strontium cerium oxide (SrCeO3) (P3m1, #156), (11-20) face, d_slab = 9.6 Å | PBE | surface formation energy: 0.77 J m⁻²